Calculated properties

r²SCAN gives beta-beryllium oxide (-1% strain applied along the [100] axis) an average electron effective mass of 0.58 m0.